We ran PBE0-D3(BJ) on gaseous Hf(GeH3)(NMe2)3 and found that its coordination bond length Hf-Ge, central atom to ligand is 2.760 Å, its coordination bond length Hf-N, central atom to ligand is 2.009 Å, its IAO charge on the central Hf is 1.23 e and its net Bader charge on the Hf center is 2.26 e.